| Crystal | Space group | System | Theory | Remark | Result |
|---|---|---|---|---|---|
| amorphous InGaO_x (In/Ga = 2/1) | - | O atom (bonded to 3 In and 1 Ga; 3.32 Å from the defect) at an O vacancy with one H 2.6 Å away (charge -1; as H on metal; the missing O was bonded to 2 In and 1 Ga; the metals nearest to the vacant site are In at 1.4 Å, In at 1.9 Å, Ga at 2.2 Å, In at 3.4 Å and In at 3.4 Å) | r2SCAN | such values missed their lab check; a learned potential made the glass; metals trap two of the electrons, and in HSE06 such forms are almost never as stable as charge +1 | ¹⁷O quadrupole coupling constant (C_Q) -2.93 MHz; asymmetry parameter η of the electric field gradient tensor 0.23 |
| P at the coincidence interface of Cu(111) with N-terminated wurtzite AlN(000-1) | - | one solute atom per 0.72 nm², matched at 13:9 surface cells, rotated by 13.9°, AlN strained by -2.2% and -2.2% | RPBE | not checked against measurements; an idealized interface, with no sites tried inside the AlN; the cell's two interfaces act on each other across the thin layer | ΔE_seg for the most stable segregation site, bulk Cu substitutional reference (negative = attractive) -0.42 eV |
| clean (-111)-oriented monoclinic HfO2 surface | - | C atom (in C6H18N3Sn; bonded to 3 H and N; C-N 1.45 Å) of the adsorbed product of the step Sn(NMe2)4 → Sn(NMe2)3* + NMe2*, at a coverage of 0.76/nm² | HSE06 ΔSCF on r2SCAN+rVV10 geometries | its lab check passed, but had no case like this; the product may have lower forms | C 1s BE (vs. E_vac of the adsorbate-free surface, one-point calibration to experiment) 290.70 eV |
| crystalline AlSb (F-43m) containing 6.25 C_Al impurities per hundred Al sites (1.1×10²¹ cm⁻³) | - | neutral dopants in a periodic supercell, lattice constants fixed at the undoped r2SCAN+rVV10 values, without SOC | r2SCAN | not checked against measurements; one dopant per cell can't show mixed charge states | host-band free-carrier density normalised to the dopant density 0.00 |
| a shorted capacitor of polar (Pca21) Hf0.5Zr0.5O2 (001) between Ti-ended TiN(111) electrodes | - | 8 cation planes thick, ordered alloy, rock-salt TiN strained to fit the film, abrupt single-domain model, polarization counted from cubic fluorite, with 1/2 O removed for each outermost cation at its top interface, polarized toward the top interface | PBEsol on r2SCAN+rVV10 geometries | not checked against measurements; the film became distorted at an interface | electric field in the film perpendicular to the interfaces (positive in the polarisation direction) -2.8 MV/cm |
| substitutional Ru on Sc sites at the Al3Sc(111)/TaN(0001) interface (WC-type TaN, Ta-terminated) | - | ground-state solute site, one solute per 0.87 nm² of interface, lattice-matched at 1:4 surface cells with a 0° twist, TaN strained by -1.6% and -1.6% | r2SCAN | an idealized interface, with no sites tried inside the TaN | minimum Ru-Al distance from the solute 2.59 Å; minimum Ru-Ta distance from the solute 3.24 Å; net atomic charge of the Ru solute (Bader) -2.74 e; ruthenium solute atomic volume from Voronoi analysis 16.1 Å³ |
| the gas-phase dissociative ionization e⁻ + CrCp(NH2) → CrCp + NH2⁺ + 2 e⁻ | - | - | B2GP-PLYP-D3(BJ)//ωB97X-D3(BJ) | not checked against measurements | reaction threshold energy from thermochemistry at 0 K 14.73 eV |
| unfunctionalized AlN(10-10) | - | ordered monolayer of the thiol C12H10S (R-SH → RS* + H*, R = biphenyl-4-yl, H* on a surface anion), surface density 2.59 molecules per nm², 2 in each cell | r2SCAN+rVV10 on rev-vdW-DF2 geometries | not checked against measurements | energy of reaction per attached molecule starting from the unfunctionalised substrate and the gas (negative if downhill) -3.94 eV |
| α-gallium(III) nitride | - | substitutional Ca on the Ga site adjacent to substitutional P on the N site, lowest-energy configuration for each charge state | DD-r2SCAN | its two charges lie on unlike sites or axes; not checked against measurements | (+/0) level relative to the valence band maximum 1.12 eV; pressure derivative of the (+1/0) level position above the valence-band maximum 3 meV/GPa; pressure coefficient of EC − ε(+1/0) 35 meV/GPa |
| beta-silicon carbide | - | substitutional Co on the C site, +2 charge state, spin 1/2, Co relaxed to an interstitial-like position next to its vacated site | HSE06 | from a small supercell, whose images affect the defect strongly; rough, as a distortion around the defect is nearly unstable | on-site IFC of Co (softest axis) 9.3 eV/Å²; Co self-force constant in the principal direction of intermediate stiffness 19.2 eV/Å²; largest eigenvalue of the on-site force-constant matrix of Co 22.8 eV/Å² |
| MgF2(s) | P42/mnm | etch reaction MgF2(s) + 2 CH3OH(g) → Mg(OCH3)2(g) + 2 HF(g) | ωB97M-V//r2SCAN+rVV10 | only r2SCAN+rVV10 has a lab check's verdict | overall ΔE per removed atom 5.51 eV |
| α-cristobalite SiO2(101) with 4.9 single silanols per nm² | - | reaction Sn-O-H* + TiCl4 → Sn-O-TiCl3* + HCl (next cycle's ligand exchange; following O-H* + SnCl4 → O-SnCl3* + HCl and then O-SnCl3* + H2O → O-SnCl2(OH)* + HCl and then O-SnCl2(OH)* + H2O → O-SnCl(OH)2* + HCl and then O-SnCl(OH)2* + H2O → O-Sn(OH)3* + HCl; the grafted Sn is bonded to one O and one OH of the surface), 1.63 nm² cell | HSE06-D3(BJ)//r2SCAN+rVV10 | the starting surface has a lower form | calculated thin-slab band gap with surface states for the starting surface 6.18 eV; vacuum-aligned highest occupied eigenvalue of the initial slab -8.82 eV; vacuum-referenced LUMO level of the slab prior to the reaction -2.64 eV; calculated band gap of the thin slab at the transition state (surface states included) 3.77 eV; calculated post-reaction bandgap of the thin slab with surface states included and any volatile product desorbed 5.38 eV; highest occupied level of the slab relative to the vacuum level after the reaction and removal of any gaseous product -8.88 eV |